With r2SCAN+rVV10, we obtain for a parallel bilayer of boron phosphide on MoS2 in AbA Ca stacking (sites lettered from the bottom, anions in capitals, strained to a common lattice) (remark: not checked against measurements) an energy relative to AbA Bc stacking of 35.45 meV per unit cell, a d_int (distance between the layers' facing atomic planes) of 3.609 angstrom, an out-of-plane potential difference (top minus bottom, in vacuum) of 174.2 mV, an out-of-plane rigid-layer mode frequency of 51.5 cm^-1 and a sheet density of electrons donated by the lower layer to the upper layer of -6.71 ×10¹² cm⁻².